- wurtzite GaN (P63mc), interstitial Ni, net spin 1 μB at charge +1 and 0 μB at charge 0: DD-r2SCAN (+1/0) CTL above the VBM 2.65 eV, (+1/0) CTL below the CBM 1.04 eV
- diamond cubic Si, C_i, most stable geometry for each charge state: DD-r2SCAN (0/−1) CTL above the VBM 0.91 eV, shift per unit pressure of the (0/-1) defect level measured from the valence band edge, ET − EV -11 meV/GPa, linear pressure coefficient of E_CBM − ε(0/-1) -6 meV/GPa; vs experiment: Si (Fd-3m): defect level above the valence band 1 eV (for C, acceptor (0/-), interstitial)
- Ta3N5 (Cmcm), Sn_Ta, Wyckoff position 8f, coordinated by 6 N at 2.09 Å on average: r2SCAN with HSE06 band edges (remark: this method missed its lab check) (+3/−1) CTL above the VBM 0.46 eV, (+3/−1) CTL below the CBM 1.81 eV
- an extra La atom in amorphous silicon oxycarbide with 9% C and no H, mean over cells' lowest sites: HSE06 on r2SCAN geometries (remark: not checked against measurements; the glass is a bond-switching model; a charge between them is left out, as it didn't stay on the guest) (+3/+1) CTL above the VBM 2.36 eV
- t-ZrO2, Fe_i: HSE06 (remark: a lower state may be missing; less sure for a partly filled d or f shell; the host's gap may be too narrow; this method missed its lab check) (+1/0) CTL above the VBM 5.25 eV, (+1/0) CTL below the CBM 0.49 eV
- Al interstitial inside the layer of free-standing monolayer 2H-WSe2: r2SCAN+rVV10 (remark: the same atoms are lower as another defect; such values missed their lab check) (+1/0) CTL above the VBM 0.22 eV, (+1/0) CTL below the CBM 1.48 eV, ε(+1/0) − E_vac -5.12 eV, (0/−1) CTL above the VBM 1.10 eV, (0/−1) CTL below the CBM 0.60 eV, ε(0/-1) − E_vac -4.24 eV
- TiZrPb2O6 (R3m), Ta_i: DD-RSH-CAM (remark: a lower state may be missing; the guest may have taken a host atom's site; spin-orbit coupling matters here, and is left out; less sure for a partly filled d or f shell; an unsure finite-size correction; this method missed its lab check) (+5/+4) CTL above the VBM 2.71 eV, (+5/+4) CTL below the CBM 1.68 eV
- 4H-SiC, Cu_Si, at the h site of Si, total magnetic moment 2 μ_B for q = +1 and 3 μ_B for q = 0: HSE06 (remark: the spin is unsure) (+1/0) CTL above the VBM 0.08 eV, (+1/0) CTL below the CBM 3.06 eV
- In-site Ag in free-standing InSe single layer: HSE06 (remark: the defect holds the carrier little better than the perfect sheet does; such values missed their lab check) (+2/+1) CTL above the VBM -0.22 eV, (+2/+1) CTL below the CBM 2.49 eV, ε(+2/+1) − E_vac -6.65 eV, (+1/0) CTL above the VBM -0.16 eV, (+1/0) CTL below the CBM 2.43 eV, ε(+1/0) − E_vac -6.60 eV
- single Ca atom inserted into an amorphous SiN:H network with 20 at.% H, energetically preferred site of each cell, arithmetic mean over cells: r2SCAN+rVV10 on r2SCAN geometries (remark: not checked against measurements; the glass is a bond-switching model; the guest binds to a flaw of the glass in some cells; a charge between them is left out, as it didn't stay on the guest) (+2/0) CTL above the VBM 1.68 eV
- rhombohedral YOF, Si_i: DD-RSH-CAM (remark: a lower state may be missing; the guest may have taken a host atom's site; the host's gap may be too wide; this method missed its lab check) (+4/+2) CTL above the VBM 5.02 eV, (+4/+2) CTL below the CBM 3.51 eV
- S vacancy in freestanding monolayer 1T-HfS2: r2SCAN+rVV10 with spin–orbit coupling (remark: a shallow level, mostly set by the cell's size; depends on the cell's size; such values missed their lab check) (+2/+1) CTL above the VBM 0.96 eV, (+2/+1) CTL below the CBM 0.60 eV, ε(+2/+1) − E_vac -5.68 eV, (+1/0) CTL above the VBM 1.33 eV, (+1/0) CTL below the CBM 0.23 eV, ε(+1/0) − E_vac -5.31 eV
- ZnGaInO4 (P2/m), W_Ga, cation-ordered cell, M = 0 μB at charge +3, M = 1 μB at charge +2: DD-r2SCAN (+3/+2) CTL above the VBM 2.66 eV, (+3/+2) CTL below the CBM 1.42 eV
- cubic BN, F_N: DD-RSH-CAM (+2/+1) CTL above the VBM 4.36 eV, (+2/+1) CTL below the CBM 2.18 eV, (+1/0) CTL above the VBM 5.26 eV, (+1/0) CTL below the CBM 1.28 eV
- O-site N in amorphous In-Zn mixed oxide ([In]:[Zn] = 2:1), at an O position whose bonds to In were 2.13, 2.17, 2.18 and 2.24 Å long before the defect was created: r2SCAN (remark: a learned potential made the glass; not checked against measurements, and a related check on crystals missed; one site in one model; in a larger cell the conduction band may take its electrons) (+1/−1) CTL above the VBM 0.74 eV
- α-Si3N4, H_N, site 2a, first coordination shell 3 × Si, average site–Si distance 1.73 Å: G0W0@r2SCAN + r2SCAN relaxation energies (remark: a charge may not be stable; the host's gap may be too narrow; not converged with the cell's size; not checked against measurements) (0/−1) CTL above the VBM 4.65 eV, (−1/−2) CTL above the VBM 4.54 eV
- hexagonal GeO2, Al_Ge: r2SCAN with HSE06 band edges + a polaron self-interaction correction (remark: the host's gap may be too narrow; the carriers probably lie mostly on the host's atoms; this method missed its lab check) (0/−1) CTL above the VBM 2.25 eV, (0/−1) CTL below the CBM 3.23 eV
- zinc-blende InP (F-43m), Ba_In: DD-RSH-CAM (remark: a charge may not be stable; this method missed its lab check) (0/−1) CTL above the VBM 0.70 eV, (0/−1) CTL below the CBM 0.76 eV
- rutile SnO$_2$ (P4$_2$/mnm), erbium replacing tin: DD-RSH-CAM (remark: a lower state may be missing; the host's gap may be too wide; this method missed its lab check; 4f levels left out) (0/−1) CTL above the VBM 1.75 eV, (0/−1) CTL below the CBM 2.39 eV
- alpha-GeTe (R3m), interstitial C: DD-RSH-CAM + a hydrogenic model with r2SCAN's band mass (remark: a lower state may be missing; spin-orbit coupling matters here, and is left out; this method missed its lab check) (0/−1) CTL above the VBM 0.00 eV, (0/−1) CTL below the CBM 0.55 eV, (−1/−2) CTL above the VBM 0.00 eV, (−1/−2) CTL below the CBM 0.55 eV
- cubic Y2O3, Ru_i: r2SCAN with HSE06 band edges (remark: a lower state may be missing; less sure for a partly filled d or f shell; an unsure finite-size correction; the host's gap may be too narrow) (+3/+2) CTL above the VBM 1.54 eV, (+3/+2) CTL below the CBM 4.12 eV
- ZrHfO4 (P21), H_O, ordered alloy, lattice site 2a, coordination shell Zr ×2, Hf ×1, O ×1 at avg. 2.21 Å: r2SCAN with HSE06 band edges (remark: the carriers may be the host's own; a charge may not be stable; the host's gap may be too narrow; the carriers probably lie mostly on the host's atoms; this method missed its lab check) (+1/0) CTL above the VBM 4.83 eV, (+1/0) CTL below the CBM 0.87 eV, (0/−1) CTL above the VBM 4.84 eV, (0/−1) CTL below the CBM 0.87 eV
- free-standing 2H-WS2 monolayer with an adsorbed Si atom: HSE06 (remark: such values missed their lab check) (+2/+1) CTL above the VBM 0.19 eV, (+2/+1) CTL below the CBM 2.17 eV, ε(+2/+1) − E_vac -5.92 eV, (+1/0) CTL above the VBM 1.02 eV, (+1/0) CTL below the CBM 1.34 eV, ε(+1/0) − E_vac -5.10 eV
- 2H-MoSe2, Al_i: HSE06 (remark: a lower state may be missing; this method missed its lab check) (+2/+1) CTL above the VBM 0.38 eV, (+2/+1) CTL below the CBM 1.04 eV